Task: estimate the HISS result for a V_N–2H complex near the Al2O3/GaN(0001) interface (1.5 Å from the Al2O3/Ga-face GaN(0001) interface (interface 1), on the GaN side) (remark: one site in one model; not checked against measurements).
Answer: binding energy of 2 H relative to free atoms (positive = bound), in charge state 0 before and after 4.30 eV, binding energy of 2 H relative to free atoms (positive = bound), in charge state -1 before and after 4.31 eV, binding energy of 2 H relative to free atoms (positive = bound), in charge state -2 before and after 4.65 eV and binding energy of 2 H atoms with respect to free atoms, positive for bound, Fermi level at the GaN conduction-band edge 4.31 eV

Q: What does DFT-r2SCAN give for a Ge vacancy with added 2 H near the interface of pseudomorphic Si0.5Ge0.5 on Si(001) (3.5 Å deep in Si0.5Ge0.5, measured from interface 1) (remark: one site in one model; not checked against measurements)?
A: The binding energy of 2 H relative to free atoms (positive = bound), in charge state -1 before and after is 5.81 eV, the binding energy of 2 H relative to free atoms (positive = bound), in charge state -2 before and after is 5.10 eV, the binding energy relative to 2 atomic H (positive if bound), Fermi level at the center of the Si0.5Ge0.5 bandgap is 5.80 eV and the binding energy of 2 H atoms with respect to free atoms, positive for bound, Fermi level at the Si0.5Ge0.5 conduction-band edge is 5.59 eV.

Q: What does DFT-HSE06 give for the V_SiH_2 complex near the SiO2/Si(001) interface (model 2) (2.7 Å from interface 1 on the Si side) (remark: one site in one model; includes a wider rearrangement of the stack; not checked against measurements)?
A: The binding energy of 2 H relative to free atoms (positive = bound), in charge state 0 before and after is 6.03 eV, the binding energy relative to 2 atomic H (positive if bound), E_F = 0 at the Si VBM is 5.95 eV, the binding energy relative to 2 atomic H (positive if bound), Fermi level at the center of the Si bandgap is 6.03 eV and the energy to remove 2 H atoms to the free-atom limit, Fermi level at the bottom of the Si conduction band is 5.54 eV.

Task: estimate the HISS result for an O vacancy with added 2 H near the interface of Al2O3 on Al0.25Ga0.75N(0001) (0.8 Å into the amorphous Al2O3 from interface 1, the Ga face, (0001), of Al0.25Ga0.75N against Al2O3) (remark: one site in one model; not checked against measurements).
Answer: binding energy of 2 H relative to free atoms (positive = bound), in charge state 0 before and after 4.82 eV and binding energy of 2 H atoms with respect to free atoms, positive for bound, Fermi level at the Al0.25Ga0.75N conduction-band edge 4.82 eV

Q: What does DFT-HSE06 give for a V_O–2H complex near the Al2SiO5/GaN(0001) interface (depth 0.8 Å in a-Al2SiO5 from interface 1 with the Ga face (0001) of GaN) (remark: one site in one model; not checked against measurements)?
A: The binding energy of 2 H atoms with respect to free atoms, positive for bound, Fermi level at the GaN conduction-band edge is 4.71 eV.

Task: estimate the HSE06+D3(BJ) result for an O vacancy with added 2 H near the interface of amorphous Al2O3 on SnO(001) (2.7 Å into the SnO from interface 1) (remark: one site in one model; includes a wider rearrangement of the stack; a lower state of another sort isn't counted; the passivant doesn't stay bonded at the defect; not checked against measurements).
Answer: binding energy of 2 H relative to free atoms (positive = bound), in charge state +2 before and after 4.28 eV, binding energy relative to 2 atomic H (positive if bound), E_F = 0 at the SnO VBM 4.56 eV, binding energy relative to 2 atomic H (positive if bound), Fermi level at the center of the SnO bandgap 4.44 eV and binding energy of 2 H atoms with respect to free atoms, positive for bound, Fermi level at the SnO conduction-band edge 4.32 eV

Task: estimate the DFT-HSE06 result for an O vacancy decorated with 2 H near the interface of amorphous SiO2 on amorphous InGaZnO4 (model no. 2) (3.2 Å deep in a-InGaZnO4, measured from interface 1) (remark: one site in one model; the defect moves or rebonds away from this site; a lower state of another sort isn't counted; an unsure charge correction; a lower structure may be missing; the passivant doesn't stay bonded at the defect; not checked against measurements).
Answer: binding energy of 2 H relative to free atoms (positive = bound), with the Fermi level at the valence band maximum of amorphous InGaZnO4 10.46 eV and energy required to remove 2 H as free atoms, with E_F at the mid-gap of amorphous InGaZnO4 7.83 eV

Task: estimate the DFT-HSE06 result for a V_O–2H complex near the a-Al2O3/β-Ga2O3(-201) interface (3.1 Å deep in a-Al2O3, measured from interface 1) (remark: one site in one model; a lower structure may be missing; its depth differs with its charge; not checked against measurements).
Answer: binding energy of 2 H relative to free atoms (positive = bound), in charge state +2 before and after 4.74 eV and binding energy (positive if bound) relative to 2 free H atoms (Fermi level at the CBM of β-Ga2O3) 4.74 eV

Q: What does r2SCAN+rVV10 give for a V_O carrying 2 extra H atoms near the amorphous Al2O3/single-layer WSe2 interface (1.7 Å deep in a-Al2O3, measured from interface 1) (remark: one site in one model; a lower structure may be missing; includes a wider rearrangement of the stack; not checked against measurements)?
A: The binding energy of 2 H relative to free atoms (positive = bound), in charge state +2 before and after is 6.32 eV.

Q: What does HISS give for a Si vacancy with added 2 H near the interface of HfO2/SiO2 on Si0.75Ge0.25(001) strained to Si (3.1 Å into the Si0.75Ge0.25 from interface 1, the upper (001) face of Si0.75Ge0.25 against SiO2) (remark: one site in one model; the defect moves or rebonds away from this site; not checked against measurements)?
A: The binding energy of 2 H relative to free atoms (positive = bound), in charge state -2 before and after is 5.61 eV and the binding energy of 2 H atoms with respect to free atoms, positive for bound, Fermi level at the Si0.75Ge0.25 conduction-band edge is 5.95 eV.

Q: What does DFT-HSE06 give for an As vacancy with 2 added H near the interface of Al2O3 on Ga-terminated GaAs(001) (1.7 Å deep in GaAs, from interface 1 at its cation-terminated top (001) face bordering Al2O3) (remark: one site in one model; the defect moves or rebonds away from this site; includes a wider rearrangement of the stack; the passivant doesn't stay bonded at the defect; its depth differs with its charge; not checked against measurements)?
A: The binding energy of 2 H relative to free atoms (positive = bound), in charge state +3 before and after is 4.78 eV and the binding energy of 2 H relative to free atoms (positive = bound), in charge state +2 before and after is 3.83 eV.

Q: What does DFT-HSE06 give for a 2H-decorated Si vacancy near the Si4O5N2/Si(001) interface (1.0 Å from interface 1 on the Si side) (remark: one site in one model; includes a wider rearrangement of the stack; not checked against measurements)?
A: The binding energy of 2 H relative to free atoms (positive = bound), in charge state 0 before and after is 6.42 eV, the binding energy relative to 2 atomic H (positive if bound), E_F = 0 at the Si VBM is 6.02 eV, the binding energy relative to 2 atomic H (positive if bound), Fermi level at the center of the Si bandgap is 6.42 eV and the energy to remove 2 H atoms to the free-atom limit, Fermi level at the bottom of the Si conduction band is 6.42 eV.

Q: What does DFT-HSE06 give for a missing nitrogen atom with 2 added hydrogen atoms near the interface of SiO2 with the polar faces of GaN (1.3 Å from the SiO2/Ga-face GaN(0001) interface (interface 1), on the GaN side) (remark: one site in one model; the defect moves or rebonds away from this site; includes a wider rearrangement of the stack; an unsure charge correction; its depth differs with its charge; not checked against measurements)?
A: The binding energy relative to 2 atomic H (positive if bound), Fermi level at the center of the GaN bandgap is 4.44 eV.